Simulation summary

Task: estimate the r²SCAN+rVV10 result for Yb2CdSb2 (space group Cmc2_1).
Answer: permittivity at 633 nm (ε1) 13 and permittivity at 633 nm (ε2) 5.5

Q: What does r²SCAN+U give for 4H hexagonal perovskite BaCrO3?
A: The permittivity at 633 nm (ε1) is 3.7 and the permittivity at 633 nm (ε2) is 1.6.

Task: estimate the r2SCAN result for lithium tetracyanoborate (space group P-43m).
Answer: nearest neighbours (C–N) 1.15 Å, nearest neighbours (B–C) 1.58 Å and nearest neighbours (Li–N) 2.02 Å

Q: What does r²SCAN+rVV10 give for NaMgAsTe3 (space group P2_1/m)?
A: The quadrupole coupling size (Mg) is 3.45 MHz, the highest NQR line (Mg) is 1.03 MHz, the field gradient Vzz (As) is -5.28 ×10²¹ V/m², the field gradient's asymmetry (As) is 0.38, the quadrupole coupling size (As) is 39.7 MHz and the highest NQR line (As) is 20.3 MHz.

Q: What does r2SCAN give for Sc2Ni5B4 (space group C2)?
A: The mean Bader charge (Sc) is 1.63 e, the mean Bader charge (Ni) is -0.28 e and the mean Bader charge (B) is -0.47 e.

Task: estimate the r2SCAN result for AlAm3O5 (space group I4/mcm).
Answer: states at Fermi level with spin-orbit coupling 0.83 per eV per atom

Task: estimate the r²SCAN+U result for CaCrF4 (space group I4/mcm).
Answer: electrons per atom (filled shells, Cr 3d) 4.3, band centre from the valence band top (filled shells, Cr 3d) -1.18 eV, electrons per atom (filled shells, F 2p) 5.7 and band centre from the valence band top (filled shells, F 2p) -5.39 eV

Q: What does r2SCAN give for MgAu2Sn (space group Cmcm)?
A: The elastic constant (C11) is 101 GPa, the elastic constant (C12) is 73.8 GPa, the elastic constant (C13) is 86.8 GPa, the elastic constant (C22) is 108 GPa, the elastic constant (C23) is 66.2 GPa and the elastic constant (C33) is 120 GPa.

Task: estimate the r2SCAN result for Ta5Nb (space group Cmmm).
Answer: width of hyperbolic range 0.00 eV and mean interband ε2 from 800 to 2500 nm 7.7

Task: estimate the r2SCAN result for Ba6Zn5In (space group Cmmm).
Answer: mean Bader charge (Ba) 1.06 e, mean Bader charge (Zn) -1.01 e and mean Bader charge (In) -1.27 e

Q: What does r2SCAN give for Ca2YZn4Ge4 (space group Immm)?
A: The electrons per atom (filled shells, Ge 4p) is 3.9 and the band centre from the Fermi level (filled shells, Ge 4p) is -3.09 eV.

Task: estimate the r²SCAN shifted to the HSE06 gap result for In2MoO6 (space group P42/mnm).
Answer: calculated onset above band gap 0.69 eV, onset of direct absorption at 10 per μm 3.48 eV, direct absorption at 589 nm 0.00 per μm and efficiency of an ideal solar cell 0.5 μm thick by direct absorption 3.9 %

Task: estimate the r²SCAN shifted to the HSE06 gap result for Y2Pa2Se7 (space group Imm2).
Answer: refractive index at long wavelengths 4.17, electronic permittivity 17.4, refractive index at 589 nm 3.43, birefringence at long wavelengths 1.693, birefringence at 589 nm 0.464 and onset of direct absorption at 1 per μm 0.48 eV

Task: estimate the HSE06 result for Ba2Ta6O15(SeO3)2 (space group C2/m).
Answer: calculated least direct gap 4.49 eV, calculated band gap with spin-orbit coupling 4.34 eV and calculated least direct gap with spin-orbit coupling 4.47 eV

Task: estimate the r2SCAN result for ordered MgIn0.25Ga0.75 (space group P4/mmm).
Answer: reflectance (450 nm) 74 %, reflectance (550 nm) 61 %, reflectance (633 nm) 95 % and reflectance (650 nm) 96 %

Task: estimate the r²SCAN+rVV10 result for CuIn2Te4 (space group C2/m).
Answer: wavelength (dip in reflectance) 740 nm and reflectance (dip in reflectance) 33 %